r²SCAN predicts that B33 HfPt [Cmcm] (remark: metallic, and in good metals electrons carry most of the heat) has an electronic thermal conductivity by Wiedemann Franz at 300 K of 38 W/(m K), a bulk over shear modulus of 3.04, a longitudinal sound speed of 4.06 km/s, a transverse sound speed of 1.94 km/s, a mean sound speed of 2.18 km/s, a Debye temperature of 245 K and a minimum lattice thermal conductivity of 0.63 W/(m K).
r2SCAN+rVV10 gives C4H8CuN4O8 [C2/c, monoclinic] a formation energy of -0.43 eV per atom.
r2SCAN+rVV10 gives C18H10Cl2N2 [P21/c, monoclinic] a distance to the next valence band of 0.00 eV.
r2SCAN+U gives SnCrGaO6 [P42nm, tetragonal] a formation energy of -1.83 eV per atom.
r²SCAN gives Sc3Te2S2 [C2/m, monoclinic] a plasma frequency of 2.78 eV, a rms Fermi velocity of 4.91 ×10⁵ m/s, a resistivity times mean free path of 31.9 ×10⁻¹⁶ Ω m², a lowest plasma frequency of 2.15 eV, a highest plasma frequency of 3.57 eV and a resistivity times mean free path along best axis of 19.9 ×10⁻¹⁶ Ω m².
r2SCAN+U+rVV10 gives MnF6 [P-1, triclinic] an electron mass (at 9° from c) of 2.4 m_e and an electron mass (at 10° from b) of 12 m_e.
r2SCAN+U gives VCaO2 [R-3m, rhombohedral] an energy above hull of 26 meV/atom and a density of 4.40 g/cm³.
r²SCAN gives InZr2Sb2 [P4/mbm, tetragonal] (remark: elastically unstable) a density of 7.49 g/cm³.
r2SCAN+rVV10 gives AlBa4Sb4 [P42/nmc, tetragonal] a permittivity at 633 nm (ε1) of 8.0 and a permittivity at 633 nm (ε2) of 5.0.
r2SCAN+U gives FeLiSiO4 [Pc, monoclinic] an electron density of states mass of 32 m_e, an effective density of conduction states at 300 K of 4.6e+21 per cm³, a distance to the next conduction band of its spin of 0.00 eV, a hole mass of 9.9 m_e, a hole density of states mass of 11 m_e and an effective density of valence states at 300 K of 9.2e+20 per cm³.
r2SCAN+rVV10 predicts that Ga2YbSe4 [Cccm, orthorhombic] has an electrons per atom (filled shells, Se 4p) of 4.5 and a band centre from the Fermi level (filled shells, Se 4p) of -4.20 eV.
r2SCAN + spin-orbit coupling predicts that NH4(C2HO4)(C2H2O4)·2H2O [P-1, triclinic] has a valence spin splitting of 0.00 meV, a valence spin splitting coefficient α of 0.00 eV Å, a conduction spin splitting of 0.00 meV and a conduction spin splitting coefficient α of 0.00 eV Å.